CdZn2S3 (Imm2), (100)-oriented surface, 7.7-Å-thick slab; PBEsol; surface energy γ 0.47 J m⁻²
Sc3Ru2Ga (P4/mmm), (110)-oriented surface, 9.1-Å-thick slab; r²SCAN; surface energy γ 1.86 J m⁻²
Al3BNP3 (Cm), (010)-oriented surface, 5.2-Å-thick slab; r²SCAN; surface energy γ 0.83 J m⁻²
BaSrTe2 (R3m), (11-20)-oriented surface, 11.7-Å-thick slab; HSE06; surface energy γ 0.51 J m⁻²